Computed values

monoclinic HfO2 (space group P21/c), S on O's site next to interstitial H, charge +1, at a 3-fold site of O, C1 symmetry, atom: the defect's H, with 1 O and 1 Hf as neighbours | r2SCAN meta-GGA | ∠O–H–Hf: 66 ° | d(H···O) to the closest acceptor that O–H points towards: 1.89 Å | O···O separation in the O–H···O contact with the nearest acceptor that the bond faces: 2.54 Å | donor–hydrogen–acceptor angle for O–H and the nearest acceptor it faces (O): 122 °